Simulation summary

rev-vdW-DF2 run on Ge8S3Se3Te2 in Pm finished: lattice constant a = 4.459 Å, b lattice parameter = 3.897 Å, cell parameter along the c axis = 21.91 Å, density ρ = 5.100 g/cm³, mean NN distance = 2.539 Å, lattice angle β of the conventional cell = 90.03 degrees
DFT (PBE) run on GaAl5N6 in P31m, +2% biaxial strain in the (11-20) plane finished: lattice constant a = 5.509 Å, cell parameter along the c axis = 5.163 Å, density ρ = 3.590 g/cm³, mean NN distance = 1.915 Å, smallest first-neighbour distance of nitrogen = 1.902 Å, longest N–neighbour distance in the first coordination sphere = 2.010 Å
PBE+D3(BJ) run on Mo4S6SeTe in Pm, 4 GPa finished: lattice constant a = 5.478 Å, b lattice parameter = 3.168 Å, cell parameter along the c axis = 11.95 Å, density ρ = 6.268 g/cm³, mean NN distance = 2.423 Å, smallest first-neighbour distance of molybdenum = 2.377 Å
r2SCAN meta-GGA run on InPO4 in P3_121 finished: lattice constant a = 4.937 Å, cell parameter along the c axis = 11.72 Å, density ρ = 4.226 g/cm³, mean NN distance = 1.619 Å [experiment: InPO4 (orthorhombic, Cmcm): density = 4.9 g/cm³ (298 K)]
DFT (PBE) run on MgCr2O4 in Cmc21, -1% uniaxial strain along [001] finished: lattice constant a = 2.919 Å, b lattice parameter = 9.432 Å, cell parameter along the c axis = 9.666 Å, density ρ = 4.799 g/cm³, mean NN distance = 1.990 Å, smallest first-neighbour distance of oxygen = 1.958 Å [experiment: unstrained MgCr2O4 (magnesiochromite, Fd-3m): density = 4.415 g/cm³ (X-ray density)]
DFT (PBEsol) run on IrW3Ti4Si8 in Pm, 12 GPa finished: lattice constant a = 5.807 Å, b lattice parameter = 3.896 Å, cell parameter along the c axis = 9.443 Å, density ρ = 9.017 g/cm³, mean NN distance = 2.445 Å, smallest first-neighbour distance of iridium = 2.465 Å
DFT (PBEsol) run on SiC in I-4m2, -1% biaxial strain parallel to (001) finished: lattice constant a = 2.930 Å, cell parameter along the c axis = 24.27 Å, density ρ = 3.196 g/cm³, mean NN distance = 1.806 Å, smallest first-neighbour distance of carbon = 1.700 Å, longest C–neighbour distance in the first coordination sphere = 1.868 Å [experiment: unstrained SiC (alpha, wurtzite, P63mc): density = 3.21 g/cm³ (300 K)]
DFT (PBEsol) run on Ag3Cu2NiSn2 in Pmm2, -1% biaxial strain in the (010) plane finished: lattice constant a = 4.425 Å, b lattice parameter = 5.712 Å, cell parameter along the c axis = 4.968 Å, density ρ = 9.877 g/cm³, mean NN distance = 2.694 Å, smallest first-neighbour distance of nickel = 2.634 Å
DFT (PBEsol) run on NbYO4 in Pmn2_1 finished: lattice constant a = 3.558 Å, b lattice parameter = 7.720 Å, cell parameter along the c axis = 5.449 Å, density ρ = 5.454 g/cm³, mean NN distance = 1.986 Å [experiment: NbYO4 (β-fergusonite, C2/c): density = 5.57 g/cm³ (calculated from cell)]
DFT (PBE) run on Al2Sn in Immm, 2 GPa finished: lattice constant a = 3.051 Å, b lattice parameter = 3.919 Å, cell parameter along the c axis = 10.09 Å, density ρ = 4.752 g/cm³, mean NN distance = 2.892 Å, smallest first-neighbour distance of tin = 3.051 Å
DFT (PBE) run on WTi2SnS8 in C2/m, +2% uniaxial strain along [001] finished: lattice constant a = 11.74 Å, b lattice parameter = 6.929 Å, cell parameter along the c axis = 7.596 Å, density ρ = 4.187 g/cm³, mean NN distance = 2.441 Å, smallest first-neighbour distance of titanium = 2.430 Å
DFT (PBEsol) run on Al3Ga4N4P3 in Cm finished: lattice constant a = 11.35 Å, b lattice parameter = 3.445 Å, cell parameter along the c axis = 10.31 Å, density ρ = 4.207 g/cm³, mean NN distance = 2.016 Å, lattice angle β of the conventional cell = 95.00 degrees